Computed values

## bare rutile SnO$_{2}$(110), ordered monolayer of the thiol C11H24S (R-SH → RS* + H*, R = undecyl, H* on a surface anion), 4.66 molecules per nm², 2 per cell
rev-vdW-DF2 results
remark: this kind of calculation missed its lab check; sensitive to the slab's thickness
height of the monolayer's topmost atom above that of the uncoated surface, excluding hydrogen atoms: 12.5 Å

## bare (10-10) surface of AlN, ordered monolayer of the phosphonic acid C12H24F3O3P (R-PO(OH)2 → RPO3H* + H*, R = 12,12,12-trifluorododecyl, H* on a surface anion), 4.32 molecules per nm², 2 per cell
rev-vdW-DF2 results
remark: this kind of calculation missed its lab check; protons moved, so the layer isn't quite the equation's product; the molecules pull a cation off the surface, and may etch it
height of the monolayer's topmost atom above that of the uncoated surface, excluding hydrogen atoms: 16.2 Å

## bare tetragonal SrTiO3(001), SrO-ended, ordered monolayer of the amine C18H39N (R-NH2 → RNH2*, R = octadecyl), 3.3 molecules per nm², 1 per cell
rev-vdW-DF2 results
remark: this kind of calculation missed its lab check
height of the monolayer's topmost atom above that of the uncoated surface, excluding hydrogen atoms: 15.3 Å

## bare (100) surface of ZrN, ordered monolayer of the amine C6H7N (R-NH2 → RNH2*, R = phenyl), 4.77 molecules per nm², 2 per cell
rev-vdW-DF2 results
remark: this kind of calculation missed its lab check
height of the monolayer's topmost atom above that of the uncoated surface, excluding hydrogen atoms: 6.0 Å